Compound	Case	Theory	Remark	log10(r_net / s⁻¹) per site at 150 °C, competing reactions neglected	log10(r_net / s⁻¹) per site at 250 °C, competing reactions neglected	log10(r_net / s⁻¹) per site at 350 °C, competing reactions neglected
amorphous Al2O3 with 7.2 OH per nm²	reaction Mo(CO)6 → Mo(CO)5* + CO at a full inhibitor layer of 1,2,4-triazole (bound by triazole + OH* → C2H2N3* + H2O; 2.7 per nm²), less one molecule per cell,, 1.11 nm² cell, gas at 10 Pa	transition-state theory on r2SCAN+rVV10	not checked against measurements; one patch of a glass that a learned potential made; the slab has a lower form; with estimated vibrations	-8.2	-6.7	-5.7